DFT results

When tetragonal Ti₅InGa₄ [No. 123] is calculated with DFT (r2SCAN), the ΔHf is -0.5 eV per atom.